{"compound": "BeGaAsTe", "space_group": "Pmn21", "method": "r²SCAN+rVV10", "volume per atom [Å3/atom]": 22.4}
{"compound": "NiAs-type BaO", "space_group": "P63/mmc", "system": "carriers: electrons", "method": "PBEsol, with HSE06's band energies", "relative contribution of acoustic phonons to the resistivity for conduction electrons, to the nearest 5 per cent [%]": 0.00, "DOS effective mass m*d of electrons with HSE06 band energies [mₑ]": 1.24}